At the MS-B86bl level, Mo3Mg in Pm-3n shows a heat of formation of 0.31 eV per atom.
At the vdW-DF-cx level, hexagonal Co6BGe2 in P-62m, #189 (remark: doubtful: it includes the strain energy of another functional's geometry) shows a heat of formation of -0.17 eV per atom.
At the DFT (LDA) level, monoclinic Na2HgSiS3Se in Cm, #8 (remark: doubtful: it includes the strain energy of another functional's geometry) shows a heat of formation of -0.81 eV per atom.
According to MACE-MPA-0+D3(BJ) (machine-learned potential), trigonal K3ClBr2 in P-3m1, #164 has a heat of formation of -2.08 eV per atom.
According to DFT-r2SCAN, tetragonal Mn8Sn in I4/mmm, #139 (remark: doubtful: it includes the strain energy of another functional's geometry) has a heat of formation of 0.54 eV per atom.
According to SevenNet-0 (machine-learned potential), orthorhombic Ti3HfMn4 in Fmmm, #69 has a heat of formation of -0.28 eV per atom.
At the DFT-r2SCAN level, Hf5CoZn4 in P4/mmm shows a heat of formation of -0.22 eV per atom.
According to DFT-r2SCAN, TaPtS4 in P2/m (remark: doubtful: it includes the strain energy of another functional's geometry) has a heat of formation of -0.72 eV per atom.